DFT results

According to ωB97M-V//ωB97X-D3(BJ), the gas-phase dissociation Mo(NtBu)2⁺ → Mo(NtBu)⁺ + NtBu (remark: not checked against measurements) has a fragmentation energy at 0 K of 4.29 eV.
According to r2SCAN+rVV10, a top Hf atom (originally bonded to 5 O) carrying 1 tfac (the surface has 1 H on its O atoms; tfac = trifluoroacetylacetonate) on bare amorphous HfO2 (1.19 nm² cell) (remark: one patch of a glass that a learned potential made) has a Bader partial charge on the hafnium atom of 2.74 e, a sum of the Bader charges of the ligands of -0.73 e, an outward displacement of the Hf atom of 0.11 Å, a smallest bond length linking the hafnium atom to the surface of 2.05 Å and a residual coordination number of the Hf atom to the surface of 5.
At the CCSD(T)//ωB97X-D3(BJ) level, dissociative ionization of gas-phase ReO<sub>3</sub>Br by electron impact to give ReO<sub>2</sub>Br⁺ + O + 2e⁻ (remark: not checked against measurements; some of this molecule's thresholds have a large triples correction) shows a reaction threshold energy from thermochemistry at 0 K of 15.54 eV.
At the rev-vdW-DF2 level, a substitutional tin impurity on a host site 2.2 Å below the stepped (211) face of iridium (remark: this method missed its lab check on pure metals) shows an E<sub>sub</sub> (Sn replacing Ir, solid α-Sn and solid Ir references) of 0.42 eV and a ΔE<sub>seg</sub> (this site minus the equivalent site at 4.6 Å depth) of -0.42 eV.
At the r2SCAN+rVV10 level, the reaction Zr* + 4 F* + 2 Hhfac(g) → Zr vacancy + ZrF2(hfac)2(g) + 2 HF(g) at a top Zr atom (originally bonded to 6 F) on a-ZrF<sub>4</sub> (1.39 nm² cell) (remark: this method missed its lab check on which materials etch; one site of one small amorphous model) shows an overall reaction energy per atom removed of 2.56 eV.
According to harmonic transition-state theory on rev-vdW-DF2, SiHI<sub>3</sub>(ads) → SiI<sub>3</sub>(ads) + H(ads) on Si-terminated tetragonal MoSi<sub>2</sub>(112) (remark: this method missed its lab check on barriers; a pose with a barely broken bond is lower; further bonds break past the saddle) has a log10 of the rate constant of the forward reaction in s⁻¹ at 200 °C of 11.9, a log10 of the rate constant of the forward reaction in s⁻¹ at 300 °C of 12.1 and a log10 of the rate constant of the forward reaction in s⁻¹ at 400 °C of 12.3.
According to B2GP-PLYP-D3(BJ)//ωB97X-D3(BJ), the gas-phase dissociative electron attachment e⁻ + SiMe(OH)2 → SiMe(OH)⁻ + OH (remark: not checked against measurements) has a reaction threshold energy from thermochemistry at 0 K of 3.95 eV.
According to PBEsol on r2SCAN geometries, an Cu atom dissolved interstitially in amorphous ZnSnO<sub>3</sub> (Fermi level at mid-gap) (remark: not checked against measurements; a learned potential made the glass) has a q of the most stable charge state of 2 e.
At the B2GP-PLYP-D3(BJ)//ωB97X-D3(BJ) level, gaseous PtCl⁺ (triplet, cation of: platinum monochloride) (remark: the singlet is spin-contaminated, so the true gap is probably about twice this) shows an electronic energy of the singlet state with respect to the triplet state of 0.13 eV.
According to HSE06 on r2SCAN geometries, a Ga atom (bonded to 3 O and 1 H; to 4 O without the defect; 1.67 Å from the defect) at an O vacancy holding one H (charge +1; as H on metal; the missing O was bonded to 3 Ga; nearest metals Ga at 1.7 Å, Ga at 1.8 Å, Ga at 2.2 Å, Ga at 3.5 Å and Ga at 3.5 Å) in amorphous Ga-Zn oxide (Ga:Zn = 5:1) (remark: such values missed their lab check; a learned potential made the glass) has a ⁷¹Ga QCC (C_Q) of 28.5 MHz.
According to DD-PBE0 on r2SCAN geometries, an Sn atom dissolved interstitially in amorphous Al<sub>2</sub>O<sub>3</sub> (charge +3, Fermi level at mid-gap, mean over cells' lowest sites) (remark: not checked against measurements; a learned potential made the glass) has a solution energy referenced to the isolated Sn atom of -1.30 eV.
At the r2SCAN ΔSCF on r2SCAN+rVV10 geometries level, a C atom (in C4H10AlO; bonded to 3 H and C; one of 2 alike) of reacted AlMe2(OiPr) (split into C4H10AlO (on Mo and O) and CH3 (on Mo)) on O-covered Mo(110) (0.50 ML, threefold sites, 2×1) (coverage 0.89 per nm²) (remark: not checked against measurements; other products may be lower) shows an initial-state part of the C 1s shift (relative to C bonded to 3 H and C in gaseous AlMe2(OiPr), after adding the adsorbate-free surface's work function) of 1.43 eV.
According to rev-vdW-DF2, the reaction RhCl(CO)2* → RhCl(CO)* + CO* on Rh(111) precovered with 9.9 Si per nm² (1.01 nm² cell) (remark: this method missed its lab check on clean surfaces' barriers; a pose with a barely broken bond is lower; an adsorbed state may be short-lived; it may split as it lands) has an E<sub>a</sub> from the adsorbed reactant of 0.32 eV.
At the PBEsol level, the band of the rock of CH3 bonded to C (mixed with the rock of CH2 bonded to C and N; the 3rd highest in wavenumber of 3 such; 2 modes per cell) at the reacting site after the step N-H* + Hf(NEtMe)4 → N-Hf(NEtMe)3* + HNEtMe on saturated AlN(10-10) with one Al–NH<sub>2</sub> bond per topmost Al and one N–H bond per topmost N (0.9 nm² cell) (remark: the product may have lower forms) shows a harmonic vibrational frequency (intensity-weighted average) of 753 cm⁻¹.
According to HSE06-D3(BJ)//r2SCAN+rVV10, the reaction Y(acac)* + 2 F* → Y vacancy + YF2(acac)(g) at a top Y atom (originally bonded to 8 F) on YF<sub>3</sub>(010) surface (1.66 nm² cell) (remark: not checked against measurements) has a desorption energy (E<sub>des</sub>) of the etch product of 5.28 eV.
At the rev-vdW-DF2 level, TiF<sub>4</sub>_ads → TiF<sub>3</sub>_ads + F_ads on silicon-terminated TiSi<sub>2</sub>(111) with the C54 structure (remark: this method missed its lab check; an earlier saddle may be higher) shows an E<sub>a</sub> from the adsorbed reactant of 0.17 eV and a transition-state level on the energy profile, with the gas-phase reactant as zero of -0.05 eV.
According to rev-vdW-DF2 on r2SCAN+rVV10 geometries, single Sn adatom on a free-standing pristine 1T-HfS<sub>2</sub> monolayer (remark: the same calculation in r2SCAN+rVV10 missed its lab check; may not be converged) has an adsorption energy at the most stable site, relative to the isolated atom (positive = bound) of 2.25 eV and a transition-state energy relative to the isolated atom, for passage through the sheet of 1.95 eV.
According to PBEsol, Y,Nb-codoped polar orthorhombic ZrO<sub>2</sub> (Pca2₁) with 3.12% Y and 3.12% Nb on the cation sites (stress-free, one quasi-random Zr30YNbO64 cell) has a ⟨ε^S⟩, static relative permittivity of 26.8, a static relative permittivity ε<sub>r</sub> along the long axis a at constant strain of 23.1, an ε<sub>b</sub> at fixed strain (static) of 29.5 and a static dielectric constant along the polar c axis at fixed strain of 28.0.
According to HSE06, Sc2Ni2In (P4/mbm) (r2SCAN structure) has an average carrier speed at the Fermi level of 5.94 ×10⁵ m/s.
At the G0W0@r2SCAN + r2SCAN relaxation energies level, a zinc interstitial defect in ordered Ge<sub>0.25</sub>Si<sub>0.75</sub> (P-4m2) (an ordered alloy) (remark: a lower state may be missing; not converged with the cell's size; not checked against measurements) shows a charge-state transition level (0/+) referenced to the VBM of 0.59 eV.
According to LAK + Boltzmann transport with a constant relaxation time, NaBi (P4/mmm) (r2SCAN structure) (remark: the same calculation in r2SCAN missed its lab check on Hall coefficients for a constant mean free path; without dispersion, so weakly bound layers or chains may lie too far apart; the lattice has imaginary phonons at 295 K in one or more functionals; a component's sign depends on the scattering that is assumed; so anisotropic that a polycrystal's value can lie far from the mean) has an ordinary Hall coefficient R<sub>0</sub> at 295 K in a weak field parallel to a (negative for electron-like carriers) of 1.09 ×10⁻¹⁰ m³/C, a low-field ordinary Hall coeff. (295 K, B ∥ c, n-type negative) of -0.202 ×10⁻¹⁰ m³/C and a directional mean of the ordinary Hall coefficient for ω<sub>cτ</sub> ≪ 1 at 295 K (R<sub>H</sub> < 0 for electrons) of 0.659 ×10⁻¹⁰ m³/C.
According to scalar-relativistic MP2, a pair of neutral Cr and Br atoms in vacuum (lowest electronic state found, classical scattering by the repulsive part of the potential, by centre-of-mass energy) (remark: not checked against measurements; less sure, as one determinant describes the pair poorly) has a momentum transfer cross-section σ<sub>mt</sub> at a collision energy of 100 eV of 3.90 Å², a momentum transfer cross-section σ<sub>mt</sub> at a collision energy of 300 eV of 2.39 Å² and a momentum transfer cross-section σ<sub>mt</sub> at a collision energy of 1000 eV of 1.24 Å².
According to r2SCAN on r2SCAN+rVV10 geometries, the reaction Si-O + HF → Si-F + H-O of one molecule with one Si-O bond in FSG dielectric (SiOF) with [F] = 7 at.% (Si<sub>36</sub>F<sub>8</sub>O<sub>68</sub>) (mean over 3 typical bonds) (remark: barely checked against measurements; the glass is a bond-switching model; probably about 0.2 eV too low, to judge by coupled cluster on molecules) has a TS energy (relative to the isolated molecule and bare glass) of 1.10 eV and a transition-state energy above the molecule's lowest state beside the bond of 1.25 eV.
At the r2SCAN level, a pair made of an antimony atom occupying a silicon lattice site and a hydrogen interstitial defect in zinc-blende Si<sub>0.5</sub>Ge<sub>0.5</sub> (an ordered alloy, net spin 0 μB at charge +2 and 1 μB at charge +1, in a metastable form at charge +1) (remark: one charge is never the lowest (negative U); the pair isn't bound at some charges) shows a generalised configuration coordinate offset ΔQ between the +2 and +1 charge states of 1.08 amu^½ Å and a max. atomic displacement, +2/+1 of 0.09 Å.